α-alumina in R-3c, carbon substitutional on oxygen neighboring a silicon substitutional on aluminum, charge +1, spin 1, about C1 symmetry, nucleus: Al with 5 O at 1.84 to 1.98 Å and 1 C at 2.00 Å, 2.0 Å from the atom with the most spin | HSE06 (remark: the isotropic part lacks core polarization) | ²⁷Al Fermi contact coupling A_iso: 21.1 MHz | b(²⁷Al) = (A∥ − A_iso)/2: 5.12 MHz